DFT-HSE06 run on wurtzite aluminum nitride (space group P6₃mc, #186), Li dopant on an Al site neighboring a C dopant on a N site, charge -2, spin 1/2, about C3v symmetry, nucleus: Al with 1 C at 1.89 Å and 3 N at 1.89 to 1.94 Å, 1.89 Å from the atom with the most spin, mean of 3 alike (remark: the isotropic part lacks core polarization) finished: isotropic ²⁷Al HFCC = -33.4 MHz, b(²⁷Al) = (A∥ − A_iso)/2 = 1.80 MHz
DFT-HSE06 run on corundum (aluminum oxide), N dopant on an O site neighboring a Hf dopant on an Al site, charge +1, spin 1/2, about C1 symmetry, nucleus: Al with 5 O at 1.81 to 2.04 Å and 1 N at 1.93 Å, 1.93 Å from the atom with the most spin (remark: the isotropic part lacks core polarization) finished: isotropic ²⁷Al HFCC = -22.8 MHz, b(²⁷Al) = (A∥ − A_iso)/2 = 1.33 MHz